Relaxed structures from a DFT study of the aqueous cleavage of the Ga-O bond of Ga(OH)2(H2O)-OSi(OH)3 (a cluster model of a silicate of Ga) by acid hydrolysis with H3O⁺; 3 further explicit waters, hydrolysis

They can include metastable forms and fragments. Learned potentials proposed many of the starting structures.

The products' complex (1 Ga, 16 H, 11 O and 1 Si atoms, charge +1, singlet), relaxed in B3LYP-D4 in a continuum of water:
29
pbc="F F F"
O -0.611 0.509 2.815
Si -1.849 0.956 1.86
O -2.884 1.667 2.909
O -2.544 -0.361 1.122
O -1.475 1.976 0.661
Ga -0.067 -0.665 -1.801
O -0.224 -1.646 -3.341
O 1.991 -0.44 -1.97
O 2.903 1.287 -0.118
O 0.301 -1.731 -0.177
O -2.083 -0.92 -1.453
O -0.301 1.148 -1.513
O 1.646 -0.409 1.602
H 2.499 -1.266 -1.921
H -3.727 2.001 2.568
H -2.344 -0.747 -0.507
H -0.489 -2.069 0.278
H 2.172 0.253 1.087
H 3.859 1.441 -0.055
H 2.502 2.169 -0.197
H 2.395 0.186 -1.308
H 0.517 1.655 -1.618
H 0.864 -1.265 0.528
H 2.277 -0.895 2.155
H -2.422 -1.801 -1.682
H -1.02 1.642 -0.176
H 0.622 -1.716 -3.807
H 0.226 0.188 2.399
H -2.734 -1.146 1.658

The reactants' complex (1 Ga, 16 H, 11 O and 1 Si atoms, charge +1, singlet), relaxed in B3LYP-D4 in a continuum of water:
29
pbc="F F F"
O -0.044 -2.793 0.738
Si -0.01 -2.01 -0.718
O -0.943 -2.918 -1.718
O 1.527 -1.928 -1.326
O -0.498 -0.522 -0.473
Ga -0.904 0.719 0.878
O -1.393 1.996 2.153
O -0.96 -0.826 2.319
O 1.108 0.989 1.27
O -2.948 0.31 0.477
O 0.912 1.99 -2.376
O -0.958 2.183 -0.545
O 2.638 0.503 -0.858
H 0.011 -3.758 0.798
H -0.934 -2.721 -2.667
H 1.969 -2.733 -1.634
H -1.688 1.585 2.977
H -0.412 -0.641 3.1
H 1.734 0.853 0.502
H 1.308 1.858 1.652
H -0.625 -1.677 1.939
H -3.534 0.429 1.244
H -3.123 -0.586 0.142
H 1.642 1.515 -1.911
H 1.289 2.839 -2.652
H -0.942 3.078 -0.17
H -0.238 2.146 -1.25
H 3.605 0.556 -0.815
H 2.411 -0.434 -1.076
